Computed values

[DFT-LDA] Ti4Ta4SeS3 in I4mm (remark: doubtful: it includes the strain energy of another functional's geometry): ΔH_mix relative to TiTaSe (P4/nmm) and TiTaS (P4/nmm) = 4.021 meV per atom